Computed values

PBEsol gives Ti4Hf4CN7 (Amm2) (under 20 GPa pressure) a theoretical electronic band gap of 0.0 eV.
PBE gives B5AlN6 (P31m) an effective mass of electrons of 0.46 m0.
PBE gives Mn2Ni4InSb (R-3m) (+1% biaxial strain in the (0001) plane) a mean atomic volume of 14 Å³/atom.
PBEsol predicts that Fe (Fm-3m) (remark: doubtful) has a K_0 of 316 GPa. Experiment gives Fe (Im-3m) a bulk modulus of 168.3 GPa (300 K).
PBE gives RbN2 (I4/mmm) a density of states N(E) averaged over approximately E_F ± 0.2 eV of 0.776 states/eV per atom, an average electron speed at the Fermi level of 2.890 10⁵ m/s, a C11 of 25.17 GPa, a C12 of 25.89 GPa, a C13 of 1.48 GPa and a C33 of 85.00 GPa.
non-SCC DFTB (tight binding) gives diamond (C) (-3% uniaxial deformation along [001]) a minimum optical phonon frequency ω_min at the Γ point (imaginary modes negative) of 1403 cm^-1.
MS2 gives AuGaH4 (Cmmm) a theoretical electronic band gap of 0.0 eV.
PBE predicts that Y2ScAlN4 (Pmm2) (cell parameters taken from Y2GaAlN4) has a mean NN distance of 2.046 Å and an average distance from the Sc site to its 3 nearest neighbors of 2.038 Å.
r²SCAN predicts that a nanosheet of GeSnSSe3 (remark: doubtful) has an electron affinity of 5.5 eV.
MACE-MPA-0 (machine-learned potential) predicts that ScInSi2O7 (C2/m) has a mean atomic volume of 12 Å³/atom.
PBEsol predicts that a nanosheet of InTe has an electron affinity of 3.9 eV.
LDA predicts that NbMo2CN2 (P3m1) (+1.5% shear strain between [0001] and [11-20]) has a density of states N(E) averaged over approximately E_F ± 0.2 eV of 0.326 states/eV per atom.